First-principles data

[r2SCAN] In4P3Sb in P1, neutral In vacancy (site 2 of 4), 32-atom cell: theoretical largest gap near E_F = 0.483 eV, theoretical highest occupied to lowest unoccupied eigenvalue gap = 0.000 eV
[r²SCAN+rVV10] MnCuGa in P-62m, no. 189, (10-10)-oriented surface, 14.1 Å thin film: density of states within about 0.2 eV of the Fermi energy = 0.447 states/eV per atom, spin polarisation in the vicinity of the Fermi level = -33.29 %, maximum site-projected spin moment = 4.081 Bohr magnetons